Computed values

monoclinic HfO₂ (P2₁/c), interstitial N atom adjacent to a substitutional Nb impurity at the Hf site, charge -1, spin 1/2, about C1 symmetry, nucleus: Hf with 7 O at 2.03 to 2.27 Å, 3.95 Å from the atom with the most spin by r2SCAN on HSE06 geometries (remark: this charge is never the stable one) => atomic spin population (Voronoi partitioning) 0.005 electrons
zinc-blende SiC, Si-site vacancy adjacent to a substitutional N impurity at the C site, 3C polytype, charge -1, spin 1, about C3v symmetry, nucleus: Si with 4 C at 1.83 to 1.91 Å, 1.83 Å from the atom with the most spin, mean of 6 alike by HSE06 => atomic spin population (Voronoi partitioning) 0.009 electrons, s-orbital spin population in the atom's PAW sphere -0.002 electrons, atomic p spin population ρp (PAW sphere) -0.005 electrons, atomic d spin population ρd (PAW sphere) 0.009 electrons